Simulation summary

[HSE06 on r2SCAN geometries] amorphous Ga-Zn oxide (Ga:Zn = 2:1), Zn atom (bonded to 4 O at 1.91 to 2.05 Å), defect-free, quenched sample 6 (remark: such values missed their lab check; a learned potential made the glass): quadrupole coupling C_Q of ⁶⁷Zn = 22.8 MHz
[LAK on r2SCAN geometries] a-InGaZnO (In:Ga:Zn = 1:3:6), Zn atom (bonded to 4 O; 3.58 Å from the defect) at an O vacancy holding one H (charge -1; as H on metal; the missing O was bonded to 2 Ga and 1 Zn; nearest metals Ga at 1.7 Å, Zn at 1.9 Å, Ga at 2.5 Å, Zn at 3.2 Å and Ga at 3.3 Å) (remark: such values missed their lab check; a learned potential made the glass; it may ionize in a larger cell; metals trap two of the electrons, and in HSE06 such forms are almost never as stable as charge +1): quadrupole coupling C_Q of ⁶⁷Zn = -19.7 MHz